{"compound": "AlB4N5", "space_group": "Imm2, No. 44", "system": "at 12 GPa", "method": "WC", "volume [Å³/atom]": 6.5}
{"compound": "ordered BaI0.5Cl1.5", "space_group": "Cm, No. 8", "method": "rVV10", "volume [Å³/atom]": 34.8}